According to PET-OMat-S (machine-learned potential), LiPd2Sn(110) surface (space group Fm-3m) (t_film = 8.9 Å) has an E_surf of 0.8 J/m².